Calculated properties

compound & space group & system & theory & result & experiment \\
\hline
V₂Si₂O₉ & Cm & - & r²SCAN & volume 19 Å³/atom & - \\
Cu₅Gd & P6/mmm & (10-10) slab & PET-MAD (on structures that it relaxed, not DFT) & barrier to splitting gaseous NH3 by a learned potential, which relaxed the structures 0.00 eV; barrier to splitting adsorbed NH3 by a learned potential, which relaxed the structures 0.75 eV & - \\
NpOTe & P4/nmm & - & r²SCAN & energy of formation -2.5 eV/atom & - \\
CH₄···Ca adsorption complex with Ca embedded in MgO(001) at +2% substrate strain & - & - & CCSD(T) embedded in MP2 and periodic PBE-D3 & binding energy 0.166 eV & - \\
GaY₂NaSe₄ & C2/m & neutral selenium vacancy & r2SCAN+rVV10 & change of the net moment by a vacancy 0.00 μB & - \\
BaCeO3 & Pnma & - & DD-r2SCANH with spin-orbit coupling & calculated band gap 4.4 eV & optical gap 3.1 eV (powder, onset of absorption edge, air-annealed, optical transmission) \\
ordered Hf₀.₅Zr₀.₅O & Cm & - & r²SCAN & density 9.87 g/cm³; energy above competing phases 29 meV/atom; cohesive energy 7.29 eV/atom; states at Fermi level 0.02 per eV per atom & - \\
Na₉N₃Cl₈ & C2/m & - & r²SCAN & calculated band gap 4.6 eV & - \\
ordered NbGe₀.₅Si₀.₅Sb & P-4m2 & - & r2SCAN+rVV10 & volume 19 Å³/atom & - \\
SrCaH₇B & P2₁/c & - & r²SCAN & density 2.21 g/cm³; energy above competing phases 10 meV/atom; cohesive energy 3.17 eV/atom & - \\
BaSnGe3O9 & P-6c2 & - & r²SCAN & net moment 0.0 μB/atom & - \\
strained Rh/Co₃/Rh₁/Ag₁ heterostructure (ε = −0.5%) & - & - & spin-polarised PBEsol & work function 4.85 eV; cap's work of separation 5.41 J/m² & - \\